DFT results

Formula  Space group  Case  Functional  Calculated band gap Eg [eV]  expt.
CaZnOS  P6₃mc  on the r2SCAN structure  B3LYP  4.41  band gap = 3.7 eV (hexagonal)
Ba3ThSe7  Imm2  -  HSE06 hybrid DFT  1.86  -